DFT results

Q: What does hybrid DFT (HSE06) give for Sn3(P2O7)2 (P21/c)?
A: The calculated lowest direct bandgap is 4.86 eV, the calculated fundamental gap including spin–orbit effects is 4.80 eV and the calculated lowest direct bandgap including spin-orbit interaction is 4.86 eV.

Task: estimate the hybrid DFT (HSE06) result for monoclinic Tl₄SiSe₄ (C2/c, No. 15).
Answer: calculated lowest direct bandgap 1.97 eV, calculated fundamental gap including spin–orbit effects 1.53 eV and calculated lowest direct bandgap including spin-orbit interaction 1.75 eV
As measured, Tl4SiSe4 (phase not stated) has a band gap of 1.7 eV.

Task: estimate the hybrid DFT (HSE06) result for monoclinic NpKRb₂F₆ (P2₁/c, No. 14).
Answer: calculated lowest direct bandgap 2.55 eV

Q: What does hybrid DFT (HSE06) give for monoclinic V₂NaSe₃S (Pm, No. 6)?
A: The calculated lowest direct bandgap is 0.40 eV.

Task: estimate the hybrid DFT (HSE06) result for Pa6CCl15 (I4mm).
Answer: calculated lowest direct bandgap 1.15 eV

Q: What does hybrid DFT (HSE06) give for monoclinic Mn₂Na₃Se₄ (C2/c, No. 15)?
A: The calculated lowest direct bandgap is 0.78 eV.

Q: What does hybrid DFT (HSE06) give for Ce(CO3)2 (I-42d)?
A: The calculated lowest direct bandgap is 2.58 eV, the calculated fundamental gap including spin–orbit effects is 2.41 eV and the calculated lowest direct bandgap including spin-orbit interaction is 2.45 eV.

Task: estimate the hybrid DFT (HSE06) result for RbNdW2O8 (C2/c) (remark: 4f levels left out).
Answer: calculated lowest direct bandgap 5.31 eV, calculated fundamental gap including spin–orbit effects 5.25 eV and calculated lowest direct bandgap including spin-orbit interaction 5.26 eV

Task: estimate the hybrid DFT (HSE06) result for cubic CuAsF₆ (Fm3̄m, No. 225).
Answer: calculated lowest direct bandgap 1.02 eV, calculated fundamental gap including spin–orbit effects 1.00 eV and calculated lowest direct bandgap including spin-orbit interaction 1.00 eV

Q: What does hybrid DFT (HSE06) give for Rb3ErY2S6 (C2/m) (remark: 4f levels left out)?
A: The calculated lowest direct bandgap is 3.66 eV.

Q: What does GW (G0W0 from r2SCAN) give for monoclinic Nb₂Ca₂O₇ (P2₁, No. 4)?
A: The calculated lowest direct bandgap is 5.10 eV, the renormalisation factor Z at the valence-band maximum is 0.75, the Z factor at the conduction band edge is 0.79, the calculated fundamental gap including spin–orbit effects is 5.10 eV and the calculated lowest direct bandgap including spin-orbit interaction is 5.10 eV.
Experiment gives Nb2Ca2O7 (phase not stated) a band gap of 4.3 eV (powder).

Q: What does GW (G0W0 from r2SCAN) give for rhombohedral BiY₃O₆ (R3̄, No. 148)?
A: The calculated lowest direct bandgap is 4.40 eV, the renormalisation factor Z at the valence-band maximum is 0.78, the Z factor at the conduction band edge is 0.82, the calculated fundamental gap including spin–orbit effects is 3.98 eV and the calculated lowest direct bandgap including spin-orbit interaction is 3.98 eV.